Computed values

ωB97M-V//ωB97X-D3(BJ) predicts that gaseous SiF2 (name: silicon difluoride) has a Si 3s share of the orbital emptied by vertical ionization of 56 %, a F 2p share of the orbital emptied by vertical ionization of 22 %, a Si 3p share of the orbital emptied by vertical ionization of 19 % and a root-mean-square radius of the orbital emptied by vertical ionization of 1.4 Å.
transition-state theory on rev-vdW-DF2//r²SCAN+rVV10 predicts that methylsilane adsorbed on Si0.5Ge0.5(100)-(2×1), with one H on each dimer atom (1.22 nm² cell, gas at 10 Pa) (remark: not checked against measurements; one random arrangement of the alloy) has a log10 of the equilibrium fractional coverage by the intact molecule, ignoring reactions (250 °C) of -9.0.
HSE06 predicts that a H-for-O substitution in Pb2ZrTiO6 in R3m, rhombohedral (on the 9b site with 1 Ti + 1 Zr neighbours at a mean 2.05 Å) (remark: this method missed its lab check) has a highest stable charge of 1 e.
HSE06 ΔSCF on r²SCAN+rVV10 geometries predicts that a C atom (in C4F6; bonded to 2 F and C) of reacted hexafluorobutadiene (turned into C5H3F6 (with CH3 from the slab, on Si)) on α-cristobalite SiO2(101) with OSiMe3 and OH coverages of 2.4 and 2.4 nm⁻² (coverage 0.61 per nm²) (remark: not checked against measurements; one of several forms of this termination; other products may be lower) has a core-level C 1s binding-energy shift (relative to C bonded to 2 F and C in gaseous C4F6) of -1.66 eV.
ωB97M-V/SMD//B3LYP-D4 gives the first transition state in the aqueous cleavage of the Si-Si bond of SiH2(OH)-SiH2SiH3 (a cluster model of silicon) by HF (3 further explicit waters, etchant at 1 mol/L, associative path; at this point: Si-F forms and H transfer) a Si-Si Wiberg bond order (bond to the leaving group) of 0.95, an intrinsic atomic orbital charge on the central Si of 0.91 e, an intrinsic atomic orbital charge on the leaving Si of 0.16 e and a Si-F Wiberg bond order (forming bond) of 0.19.
optB88-vdW//rev-vdW-DF2 gives CH2* → CH* + H* on the Si-terminated CoSi2(111) surface (remark: the same calculation in rev-vdW-DF2 missed its lab check) an activation barrier from the adsorbed reactant of 1.67 eV.
rev-vdW-DF2 gives CHC(O)CH2O* → CHC(O)CHO* + H* on Cu(111) (remark: this method missed its lab check) an activation barrier from the adsorbed reactant of 1.12 eV.
r²SCAN gives an In atom (bonded to 5 O at 2.08 to 2.21 Å) in amorphous multicomponent oxide with In, Ga and Zn cations in a mole ratio of 10:1:1 (defect-free, quenched sample 4) (remark: such values missed their lab check, which had only other elements; a learned potential made the glass; the sign means little, as η is near 1) a quadrupole coupling C_Q of ¹¹⁵In of -224 MHz and a field-gradient asymmetry η of 0.94.
LAK on r²SCAN geometries gives a Ga atom (bonded to 5 O; 3.58 Å from the defect) at interstitial H (charge -1; as H on metal; nearest metals Ga at 1.6 Å, Ga at 2.2 Å, Ga at 3.2 Å, Ga at 3.3 Å and In at 3.4 Å) in amorphous multicomponent oxide with In, Ga and Zn cations in a mole ratio of 1:4:1 (remark: such values missed their lab check; a learned potential made the glass; usually not the lowest form at this charge; includes a lasting rearrangement of the glass) a quadrupole coupling C_Q of ⁷¹Ga of -22.0 MHz.
r²SCAN+rVV10//rev-vdW-DF2 predicts that Al(C2H5)3Br* ⟶ Al(C2H5)3* + Br* at the Al-terminated (110) facet of γ-phase TiAl (remark: the same calculation in rev-vdW-DF2 missed its lab check; the slab's lower magnetic state isn't used) has an activation barrier from the adsorbed reactant of 0.52 eV.
ωB97M-V//ωB97X-D3(BJ) gives gaseous HfCl(NMe2)⁻ (anion of: chloro(dimethylamido)hafnium) a ground-state spin multiplicity of 2.
HSE06 gives the complex formed by a Cl-for-C substitution and the H interstitial in 4H-SiC (in its lowest form at each charge) (remark: not checked against measurements) a relaxation volume (charge 0) of 15.0 Å³, a slope of the formation energy with tensile biaxial strain in the (001) plane (charge 0) of -409 meV/%, a slope of the formation energy with tensile strain under uniaxial stress along [100] (charge 0, minimum over orientations) of -177 meV/% and a slope of the formation energy with tensile strain under uniaxial stress along [100] (charge 0, maximum over orientations) of -132 meV/%.